According to DFT-r2SCAN, potassium bismuth tungstate (KBiW2O8) (C2/c) has an electron polaron mass of 5.3 m_0.
At the DFT-HSE06 level, the point defect Sn_i in SrCaSn (Pnma) (remark: further charges may be stable) shows an E(1+/0) - E_VBM of 0.34 eV, a donor ionization energy (1+/0) of 0.33 eV, an E(0/2-) - E_VBM of 0.63 eV and an E_CBM - E(0/2-) of 0.04 eV.
According to DFT-r2SCAN, Ti2VGa3 (Immm) has a TN of 225 K.
According to DFT-r2SCAN, Ta6FeGa2 (P-62m) has a mean atomic spin moment of iron including its induced spin density of 0.36 Bohr magnetons.
According to DFT-r2SCAN, Y2CoP (P2_1/m) has a mean spins by Hirshfeld partitioning (Co) of 1.28 μB.
According to DFT-r2SCAN, the 189Os Mössbauer effect in Zr2NiOsBi2 (I-42d) has an osmium isomer shift δIS (rel. to Ir-189 source) of 0.01 mm/s, an e²qQ for Os of 0.68 mm/s, a principal component of the electric field gradient at the osmium site of 0.95 ×10²¹ V/m² and a quadrupole asymmetry parameter for osmium of 0.00.
At the r2SCAN with independent particles and G0W0's gap, where absorption reaches 1 per μm level, copper(I) azide (CuN3) (I4_1/a) (r2SCAN-optimized structure) shows a calculated optical (excitonic) gap of 2.83 eV. In the lab, it shows a band gap of 4.17 eV.
According to DFT-r2SCAN, SrLa2Y (R-3m) has a nearest-neighbour bond length d(La–Y) of 3.68 angstrom and a Sr–Sr nearest-neighbor distance of 3.84 angstrom.
According to DFT-r2SCAN, Fe2Pd6Au (C2/m) has a principal component of the electric field gradient at the gold site of -11.6 ×10²¹ V/m², a quadrupole asymmetry parameter for gold of 0.38, a magnitude of the Au quadrupole coupling constant of 153 MHz and a frequency of the uppermost Au NQR line of 78.5 MHz.
According to DFT-r2SCAN, Ta3W on amorphous SiO2 (remark: a learned potential made the glass) has a work of adhesion Wad for rigid separation of 2.547 J/m^2.
According to DFT-r2SCAN, SiO2 (I-43m) (at 300 K) has a lattice contribution to the thermal conductivity with 100 nm grains of 2.6 W/(m K) and a heat-capacity-weighted anharmonic linewidth (% of frequency) of 3.0.
According to DFT-r2SCAN, Ti3Co2Au (P4/mmm) has a magnitude of the Au quadrupole coupling constant of 152 MHz and a frequency of the uppermost Au NQR line of 75.9 MHz.
According to DFT-r2SCAN, the 193Ir Mössbauer effect in Mg2Ir3Sn (R-3m) has a nuclear quadrupole splitting of Ir of -4.54 mm/s, a principal component of the electric field gradient at the iridium site of -29.4 ×10²¹ V/m² and a quadrupole asymmetry parameter for iridium of 0.06.
At the DFT-r2SCAN level, InCr3Se3 (P6_3/m) shows a mean-field estimate of the ordering temperature of 838 K and a paramagnetic Curie–Weiss temperature of -1280 K.
According to DFT-r2SCAN, Y2AuAl (P4/mmm) has a principal component of the electric field gradient at the gold site of 5.13 ×10²¹ V/m², a quadrupole asymmetry parameter for gold of 0.00, a magnitude of the Au quadrupole coupling constant of 67.9 MHz and a frequency of the uppermost Au NQR line of 34.0 MHz.
At the LDA, Reuss's bound, as under hydrostatic pressure level, α-GeTe (R3m) shows a K0 of 45 GPa. Experiment gives GeTe (R3m) a bulk modulus of 49.9 GPa.
According to r2SCAN with HSE06 band edges, the point defect N_i in BaSiN2 (Cmce) has an E(1-/3-) - E_VBM of 3.04 eV and an E_CBM - E(1-/3-) of 1.08 eV.
According to DFT-r2SCAN, La2RhPt3Si4 (P-4m2) has an elastic shear modulus of 62.8 GPa, a Young modulus of 165 GPa, a Poisson coefficient of 0.32 and a universal anisotropy index (5G_V/GR + KV/KR − 6) of 0.75.
At the DFT-r2SCAN level, La2IrPdAs2O2 (P-4m2) shows a magnitude of the Ir quadrupole coupling constant of 42.9 MHz and a frequency of the uppermost Ir NQR line of 21.4 MHz.
At the r2SCAN + spin-orbit coupling level, MgZn2MnS4 (I-42m) shows a Mn orbital moment for magnetization along the a axis of 0.005 Bohr magnetons and a manganese orbital moment m_orb for the [0 1 0.56] spin direction of 0.004 Bohr magnetons.
According to r2SCAN+rVV10, the point defect Va_Ti^0 in Pb15TiO17 (Pmm2) (at the Ti-rich extreme) has a formation energy of the unrelaxed defect of 16.14 eV.
According to DFT-r2SCAN, SrIrAlSi2 (I-4m2) has a magnitude of the Ir quadrupole coupling constant of 98.2 MHz and a frequency of the uppermost Ir NQR line of 49.1 MHz.
At the DFT-r2SCAN level, Hf2Hg (I4/mmm) shows a magnitude of the Hg quadrupole coupling constant of 111 MHz and a frequency of the uppermost Hg NQR line of 55.7 MHz.
At the DFT-r2SCAN level, Rh5IrPt2 (I4/mmm) shows a principal component of the electric field gradient at the iridium site of -3.75 ×10²¹ V/m², a quadrupole asymmetry parameter for iridium of 0.00, a magnitude of the Ir quadrupole coupling constant of 74.0 MHz, a frequency of the uppermost Ir NQR line of 37.0 MHz, a principal component of the electric field gradient at the platinum site of 2.18 ×10²¹ V/m² and a quadrupole asymmetry parameter for platinum of 0.00.